First-principles data

Crystal  Symmetry  Case  Method  Remark  Result
KNa2RbS2  #99  -  r²SCAN+rVV10  -  average on-site harmonic force constant for rubidium 35 N/m; average on-site harmonic force constant for potassium 24 N/m; average on-site harmonic force constant for sodium 49 N/m; average on-site harmonic force constant for sulfur 61 N/m
N2O4  P-1  electrons  r²SCAN with spin–orbit coupling  -  thermopower at 300 K for a doping level of 1e+18 cm⁻³ -695 μV/K; thermopower at 300 K for a doping level of 1e+19 cm⁻³ -497 μV/K; thermopower at 300 K for a doping level of 1e+20 cm⁻³ -300 μV/K; thermopower at 300 K for a doping level of 1e+21 cm⁻³ -117 μV/K
CoGe  Pnma  -  r2SCAN  -  dω_max/dP 3.3 cm-1/GPa; mode Grüneisen parameter γ of the highest optical phonon 1.59; minimum phonon Gruneisen parameter with a low-frequency cutoff of 50 cm-1 0.5; B 146 GPa
CuAu-I ordered InGaAs2  P-4m2  electrons  r²SCAN with spin–orbit coupling  The undoped crystal's own electrons and holes change the coefficient by 10 μV/K or more up to 10¹⁸ per cm³ at 900 K, and the second set's often at heavier doping and lower temperature too. Those values hang on the gap, and on giving electrons and holes the same relaxation time. r2SCAN usually makes a gap too narrow. HSE06 gives these bands a gap of 0.59 eV  peak τ-scaled power factor σS²/τ at 300 K 0.62 ×10¹⁰ W/(m K² s); peak τ-scaled power factor σS²/τ at 600 K 2.8 ×10¹⁰ W/(m K² s); peak τ-scaled power factor σS²/τ at 900 K 8.7 ×10¹⁰ W/(m K² s)
Ba2GaTe5Y  #36  for T = 300 K  r²SCAN+rVV10  -  a-axis lattice thermal conductivity 2.6 W/mK; b-axis lattice thermal conductivity 0.64 W/mK; lattice part of the thermal conductivity along c 0.92 W/mK
O8Rb2Se2Sr  #166  holes in the valence band  r²SCAN with spin–orbit coupling  The holes are so heavy that they may hop rather than move in bands, which the calculation assumes  thermopower at 300 K for a doping level of 1e+18 cm⁻³ 785 μV/K; thermopower at 300 K for a doping level of 1e+19 cm⁻³ 587 μV/K; thermopower at 300 K for a doping level of 1e+20 cm⁻³ 390 μV/K; thermopower at 300 K for a doping level of 1e+21 cm⁻³ 206 μV/K
CrMg3N4  #31  for T = 600 K  r2SCAN  -  ω at 50% κph accumulation 96 cm⁻¹; ω at 90% κph accumulation 235 cm⁻¹
Cl6Cs2HgPd  #139  -  r²SCAN with spin–orbit coupling  The undoped crystal's own electrons and holes change the coefficient by 10 μV/K or more up to 10¹⁸ per cm³ at 900 K, and the second set's often at heavier doping and lower temperature too. Those values hang on the gap, and on giving electrons and holes the same relaxation time. r2SCAN usually makes a gap too narrow. HSE06 gives these bands a gap of 2.15 eV  σaa/τ at zero doping and T = 600 K 0.00016 ×10¹⁸ per Ω m s; σaa/τ at zero doping and T = 900 K 0.011 ×10¹⁸ per Ω m s; undoped conductivity σ along lattice vector c divided by scattering time τ at 600 K 0.00051 ×10¹⁸ per Ω m s; undoped conductivity σ along lattice vector c divided by scattering time τ at 900 K 0.028 ×10¹⁸ per Ω m s